{"formula": "ZnF2(110) with one added ZnF2 unit", "case": "reaction Zn* + F* + HBr(g) → ZnBr* + HF(g) at the added Zn atom (originally bonded to 5 F), 1.65 nm² cell", "xc": "rev-vdW-DF2//r2SCAN+rVV10", "remark": "not checked against measurements", "reaction energy of the ligand's uptake [eV]": -0.59}
{"formula": "(110) CuCl surface", "case": "reaction Cu* + NMe3(g) → Cu(NMe3)* at a top Cu atom (originally bonded to 3 Cl), 1.60 nm² cell", "xc": "ωB97M-V//r2SCAN+rVV10", "remark": "not checked against measurements; the whole slab distorted, so it may not be the real surface", "reaction energy of the ligand's uptake [eV]": -0.92}
{"formula": "β-ZrF4(100) + 1 ZrF4 unit", "case": "reaction Zr* + PEt3(g) → Zr(PEt3)* at the added Zr atom (originally bonded to 6 F), 1.54 nm² cell", "xc": "HSE06-D3(BJ)//r2SCAN+rVV10", "remark": "not checked against measurements; a state may be metastable", "reaction energy of the ligand's uptake [eV]": -1.64}
{"formula": "(111) CdF2 surface", "case": "reaction CdCl* + F* + SiCl4(g) → CdCl2* + SiFCl3(g) at a top Cd atom (originally bonded to 7 F), 1.50 nm² cell", "xc": "HSE06-D3(BJ)//r2SCAN+rVV10", "remark": "not checked against measurements", "reaction energy of the ligand's uptake [eV]": -1.30}
{"formula": "(100) ScF3 at the fivefold site", "case": "reaction Sc(tfac)* + F* + Htfac(g) → Sc(tfac)2* + HF(g) (tfac = trifluoroacetylacetonate) at a top Sc atom (originally bonded to 5 F), 1.62 nm² cell", "xc": "HSE06-D3(BJ)//r2SCAN+rVV10", "remark": "not checked against measurements; a state may be metastable; includes a rearrangement of the surface", "reaction energy of the ligand's uptake [eV]": 0.68}
{"formula": "adsorbate-free Cu2O(111)", "case": "reaction CuCl(CO)* + CO(g) → CuCl(CO)2* at a top Cu atom (originally bonded to 1 O), 1.24 nm² cell", "xc": "rev-vdW-DF2//r2SCAN+rVV10", "remark": "not checked against measurements; a state may be metastable; its electronic state is in doubt", "reaction energy of the ligand's uptake [eV]": -0.77}
{"formula": "β-ZrF4(100) with one added ZrF4 unit", "case": "reaction ZrBr3* + F* + HBr(g) → ZrBr4* + HF(g) at the added Zr atom (originally bonded to 6 F), 1.54 nm² cell", "xc": "ωB97M-V//r2SCAN+rVV10", "remark": "not checked against measurements; a state may be metastable", "reaction energy of the ligand's uptake [eV]": 0.55}
{"formula": "(111) SrF2 surface", "case": "reaction Sr(CH3COO)* + F* + CH3COOH(g) → Sr(CH3COO)2* + HF(g) at a top Sr atom (originally bonded to 7 F), 1.29 nm² cell", "xc": "RPBE//r2SCAN+rVV10", "remark": "not checked against measurements", "reaction energy of the ligand's uptake [eV]": 0.61}
{"formula": "adsorbate-free CuO(111)", "case": "reaction Cu(acnac)* + Hacnac(g) → Cu(acnac)2* + H* (on O) (acnac = 4-iminopent-2-en-2-olate) at a top Cu atom (originally bonded to 3 O), 1.39 nm² cell", "xc": "rev-vdW-DF2//r2SCAN+rVV10", "remark": "not checked against measurements; a state may be metastable; another spin state is close in energy; includes a change of distant moments; its electronic state is in doubt; r2SCAN+rVV10 distorts this crystal's cell", "reaction energy of the ligand's uptake [eV]": -1.10}
{"formula": "GaF3(01-12) with one added GaF3 unit", "case": "reaction Ga* + F* + SiI4(g) → GaI* + SiFI3(g) at the added Ga atom (originally bonded to 6 F), 2.01 nm² cell", "xc": "ωB97M-V//r2SCAN+rVV10", "remark": "not checked against measurements", "reaction energy of the ligand's uptake [eV]": -1.12}
{"formula": "(10-10) LaCl3 surface", "case": "reaction La(OCH3)2* + Cl* + CH3OH(g) → La(OCH3)3* + HCl(g) at a top La atom (originally bonded to 8 Cl), 1.96 nm² cell", "xc": "HSE06-D3(BJ)//r2SCAN+rVV10", "remark": "not checked against measurements; a state may be metastable", "reaction energy of the ligand's uptake [eV]": 0.77}
{"formula": "surface-fluorinated rutile-type SnO2(110) with an areal F density of 9.3 nm⁻²", "case": "reaction Sn* + F* + NH3(g) → Sn(NH2)* + HF(g) at a top Sn atom (originally bonded to 5 O and 1 F), 1.29 nm² cell", "xc": "r2SCAN+rVV10", "remark": "not checked against measurements; a state may be metastable; sensitive to the slab's thickness", "reaction energy of the ligand's uptake [eV]": 0.36}
{"formula": "alpha-AlF3 (01-12), 6-fold coordinated site", "case": "reaction Al(hfac)* + F* + Hhfac(g) → Al(hfac)2* + HF(g) at a top Al atom (originally bonded to 6 F), 1.92 nm² cell", "xc": "ωB97M-V//r2SCAN+rVV10", "remark": "not checked against measurements; a state may be metastable", "reaction energy of the ligand's uptake [eV]": 0.08}
{"formula": "(001) SnF4 surface", "case": "reaction Sn(OCH3)3* + F* + Si(CH3)3(OCH3)(g) → Sn(OCH3)4* + SiF(CH3)3(g) at a top Sn atom (originally bonded to 6 F), 1.65 nm² cell", "xc": "rev-vdW-DF2//r2SCAN+rVV10", "remark": "not checked against measurements; a state may be metastable", "reaction energy of the ligand's uptake [eV]": -0.02}
{"formula": "fluorinated (-111) surface of monoclinic HfO2 with 18.3 F atoms per nm²", "case": "reaction Hf(hfac)* + F* + Hhfac(g) → Hf(hfac)2* + HF(g) at a top Hf atom (originally bonded to 6 F; already out on the surface, 6.3 Å from its lattice site), in a rebuilt form of the surface, 1.31 nm² cell", "xc": "r2SCAN+rVV10", "remark": "not checked against measurements; crowded by its periodic images; the surface has many rebuilt forms, and lower ones may exist; the surface is metastable, as it has a lower form", "reaction energy of the ligand's uptake [eV]": -0.98}
{"formula": "(10-14) MnCl2 surface", "case": "reaction MnI* + Cl* + HI(g) → MnI2* + HCl(g) at a top Mn atom (originally bonded to 5 Cl), 1.58 nm² cell", "xc": "RPBE//r2SCAN+rVV10", "remark": "not checked against measurements", "reaction energy of the ligand's uptake [eV]": 0.03}
{"formula": "adsorbate-free In2O3(111) (bixbyite)", "case": "reaction In(SCH3)* + CH3SH(g) → In(SCH3)2* + H* (on O) at a top In atom (originally bonded to 5 O), 1.78 nm² cell", "xc": "rev-vdW-DF2//r2SCAN+rVV10", "remark": "not checked against measurements; a state may be metastable", "reaction energy of the ligand's uptake [eV]": -0.79}
{"formula": "PbF2 (β polymorph), (111) surface", "case": "reaction Pb* + F* + HCOOH(g) → Pb(HCOO)* + HF(g) at a top Pb atom (originally bonded to 7 F), 1.35 nm² cell", "xc": "HSE06-D3(BJ)//r2SCAN+rVV10", "remark": "not checked against measurements; may include a rearrangement of the surface", "reaction energy of the ligand's uptake [eV]": 0.22}
{"formula": "(0001) surface of fluorinated α-Al2O3, 10.2 F atoms/nm²", "case": "reaction Al(Me2amd)* + F* + H(Me2amd)(g) → Al(Me2amd)2* + HF(g) (Me2amd = N,N'-dimethylacetamidinate) at a top Al atom (originally bonded to 3 F and 3 O), in a rebuilt form of the surface, 1.37 nm² cell", "xc": "r2SCAN+rVV10", "remark": "not checked against measurements; the surface has many rebuilt forms, and lower ones may exist", "reaction energy of the ligand's uptake [eV]": 0.09}
{"formula": "bare α-Fe2O3(01-12)", "case": "reaction Fe(OCH3)* + CH3OH(g) → Fe(OCH3)2* + H* (on O) at a top Fe atom (originally bonded to 5 O), 1.35 nm² cell", "xc": "RPBE//r2SCAN+rVV10", "remark": "not checked against measurements", "reaction energy of the ligand's uptake [eV]": -0.60}
{"formula": "bare (010) surface of β-Ga2O3", "case": "reaction Ga(SCH3)* + CH3SH(g) → Ga(SCH3)2* + H* (on O) at a top Ga atom (originally bonded to 3 O), 1.37 nm² cell", "xc": "RPBE//r2SCAN+rVV10", "remark": "not checked against measurements; a state may be metastable; the surface is metastable, as it has a lower form", "reaction energy of the ligand's uptake [eV]": -1.42}
{"formula": "(110) NiF2 surface", "case": "reaction Ni(C2H5)* + F* + C2H6(g) → Ni(C2H5)2* + HF(g) at a top Ni atom (originally bonded to 5 F), 1.20 nm² cell", "xc": "rev-vdW-DF2//r2SCAN+rVV10", "remark": "not checked against measurements; electrons also move or pair; its electronic state is in doubt", "reaction energy of the ligand's uptake [eV]": 1.66}
{"formula": "CoF2(110)", "case": "reaction Co* + F* + Al(CH3)3(g) → Co(CH3)* + AlF(CH3)2(g) at a top Co atom (originally bonded to 5 F), 1.25 nm² cell", "xc": "r2SCAN+rVV10", "remark": "not checked against measurements", "reaction energy of the ligand's uptake [eV]": 0.09}
{"formula": "amorphous HfOF2", "case": "reaction HfI* + F* + HI(g) → HfI2* + HF(g) at a top Hf atom (originally bonded to 6 F), 1.39 nm² cell", "xc": "HSE06-D3(BJ)//r2SCAN+rVV10", "remark": "not checked against measurements; a state may be metastable; one site of one small amorphous model", "reaction energy of the ligand's uptake [eV]": 0.18}